When Hf on Y's site next to Hf on Y's site in cubic Y2O3 (Ia-3) (charge -1, spin 1/2, on the Y site with 6 O at a mean 2.28 Å and the Y site with 6 O at a mean 2.28 Å, about C1 symmetry, nucleus: Y with 6 O at 2.27 to 2.39 Å, with the most spin) is calculated with HSE06 hybrid DFT (remark: hardly checked against measurements for such a metal; the orbital term is left out, and may be large; the isotropic part lacks core polarization), the isotropic ⁸⁹Y hyperfine coupling a is -36.1 MHz and the axial ⁸⁹Y hyperfine coupling b (A∥ = a + 2b) is -3.80 MHz. We ran rev-vdW-DF2 on cleavage of bromine from surface-bound SiBrI₂, with SiI₂ and Br both staying adsorbed, on Mo₅Si₃(110) terminated by silicon (remark: further bonds break past the saddle) and found that its Br-Si distance in the transition state (breaking bond) is 2.77 Å, its magnitude of the transition state's imaginary frequency (rigid slab) is 103 cm-1, its net Bader charge on the adsorbate in the transition state is -0.66 e and its zero-point correction to the forward barrier is -0.01 eV. When the aqueous reaction with reactants H₃PO₄ and Ge(OH)(OGeOH) and products P(O)(OH)₂(OGeOH) and Ge(OH)₂ (1 molar in pure water, molecules treated as undissociated, explicit solvent omitted) is calculated with ωB97M-V/C-PCM//B3LYP-D4 (remark: checked against only a few measurements), the Gibbs energy of reaction at 25 °C is -5.0 kJ/mol. When an In atom (with a share of the trapped electrons; neighbours O at 2.12, 2.18, 2.20 and 2.32 Å; nearest metal Ga at 2.68 Å; 2.12 Å from the defect) at an O vacancy (charge 0; the missing O was bonded to 2 In, 1 Ga and 1 Zn; nearest metals Ga at 1.5 Å, In at 2.1 Å, In at 2.6 Å, Zn at 2.9 Å and Zn at 3.0 Å) in amorphous indium gallium zinc oxide with an atomic ratio of In:Ga:Zn = 3:2:1 is calculated with LAK ΔSCF on r²SCAN geometries (remark: not checked against measurements; a learned potential made the glass), the core-level In 3d binding-energy shift (relative to its element's mean in the defect-free film) is -0.42 eV.